Hg$_{3}$MgSeTe$_{3}$ [No. 160], (11$\bar{2}$0) facet, thickness t = 6.8 Å / r2SCAN meta-GGA / computed lowest direct bandgap 1.277 eV
SnBr$_{2}$ [No. 176], $\mathrm{Sn_{Br}}^{0}$ (2-fold site), 36-atom host supercell / DD-RSH-CAM (remark: doubtful) / computed largest energy gap near the Fermi level 1.428 eV [measured: undoped SnBr2 (Pnma): band gap = 3.4 eV]
VSc$_{2}$MgO$_{6}$ [No. 1], $\mathrm{Ar_{i}}^{0}$, 30-atom host supercell / HSE06 hybrid DFT / computed largest energy gap near the Fermi level 2.813 eV / computed E$_{LUMO}$ − E$_{HOMO}$ 2.813 eV / net μ$_{spin}$ per cell 3 μ_B / highest spin magnetic moment among all atomic sites 0.824 μ_B
ordered Ba$_{0.5}$Sr$_{0.5}$, slab model of the (001) surface, ~10 Å thick, outermost Sr replaced by Eu / r2SCAN meta-GGA / computed energy gap 0.00 eV
UY$_{6}$O$_{12}$ [No. 148], $\mathrm{v_{Y}}^{0}$, 38-atom host supercell / GAM / net μ$_{spin}$ per cell 2.999 μ_B / highest spin magnetic moment among all atomic sites 0.513 μ_B
Al$_{2}$Hf$_{6}$N [No. 225], $\mathrm{C_{i}}^{0}$, 36-atom host supercell / r2SCAN meta-GGA / density of states N(E) averaged over approximately E$_{F}$ ± 0.4 eV 0.648 states/eV per atom
SnCa$_{4}$P [No. 123], $\mathrm{v_{P}}^{0}$, pure-element reservoirs, 24-atom supercell / r2SCAN+SOC (remark: doubtful: it includes the strain energy of another functional's geometry) / defect formation enthalpy ΔH$_{f}$ 4.38 eV
Bi$_{2}$ZnLa$_{6}$ [No. 189], (10$\bar{1}$0) facet, thickness t = 22.4 Å / r2SCAN meta-GGA / density of states N(E) averaged over approximately E$_{F}$ ± 0.2 eV 1.449 states/eV per atom
PtZr$_{4}$Si [No. 124], $\mathrm{Pt_{i}}^{0}$, pure-element reservoirs, 24-atom supercell / GGA-PBEsol / defect formation enthalpy ΔH$_{f}$ 1.79 eV
AlPtW [No. 119], $\mathrm{Cd_{Al}}$ (next to 6 Pt and 6 W), 1 in every 8 substituted / HSE06 hybrid DFT / substitution energy 2.13 eV
AlIn$_{6}$P$_{7}$ [No. 160] / r2SCAN meta-GGA / ΔH$_{f}$ -0.41 eV atom⁻¹
GaSn$_{2}$CuO$_{4}$ [No. 12], (100) facet, thickness t = 5.6 Å / mBEEF / E$_{vac}$ − E$_{CBM}$ 2.67 eV
LiNa$_{2}$PSe$_{4}$ [No. 82], (100) facet, thickness t = 3.6 Å / r2SCAN meta-GGA / surface formation energy 0.29 J m⁻²
PdSrSb [No. 194], $\mathrm{Ag_{Pd}}$, 1 in every 12 substituted / r2SCAN meta-GGA / substitution energy 0.53 eV
RuCs$_{4}$O$_{4}$ [No. 87], (100) facet, thickness t = 17.0 Å / HSE06 hybrid DFT (remark: not the ground state) / surface formation energy 0.29 J m⁻²
ZrRb$_{2}$ClBr$_{5}$ [No. 107], $\mathrm{v_{Cl}}^{0}$, 36-atom host supercell / DD-PBE0 / computed largest energy gap near the Fermi level 3.062 eV / net μ$_{spin}$ per cell 1 μ_B / highest spin magnetic moment among all atomic sites 0.677 μ_B